First-principles data

α-Al₂O₃ in R3̄c, no. 167, La–O complex (La_Al–Oᵢ), charge -2, atom: Al with 6 O at 1.77 to 2.31 Å, 3.9 Å from the defect | r²SCAN ΔSCF (remark: such values missed their lab check, which had only other elements) | ΔEB(Al 2p) relative to the perfect crystal: -0.70 eV | initial-state contribution to the Al 2p core-level shift relative to the perfect crystal: -0.71 eV | ΔEB(Al 2p) due to final-state effects (vs. the pristine host): 0.01 eV